a search for hops corrected in HSE06 (with a learned potential, which alone relaxed some or all structures) gives HfZrO4 (space group P21/c) (ion: Cu, by: interstitial, directions: 1) a copper interstitial migration energy along the most favorable pathway (HSE06) of 1.85 eV.